First-principles data

HISS + one-dimensional multiphonon theory with HSE06 coupling run on diamond cubic Si [Fd-3m], S on Si's site next to S on Si's site, net spin 1 μB at charge +1 and 0 μB at charge 0 (remark: depends on the cell's size; from an extrapolated curve; other routes probably dominate; such values missed their lab check badly, and real capture can be far faster) finished: direct multiphonon electron capture cross-section at room temperature, charge state +1 = 5.4e-15 cm²
rev-vdW-DF2 run on clean (110) facet of RuAl, ordered monolayer of the carboxylic acid C19H38O2 (R-COOH → RCOO* + ½ H2, R = octadecyl), grafting density 3.19 molecules/nm², 2 per simulation cell (remark: not checked against measurements; r2SCAN+rVV10's magnetism here may be an artefact) finished: reaction energy per molecule relative to the uncoated surface and gas-phase molecules (negative = favorable) = -2.73 eV, ΔE_rxn per unit area (vs uncoated surface + gas, negative if exothermic) = -8.7 eV/nm², WF of the uncoated surface = 4.95 eV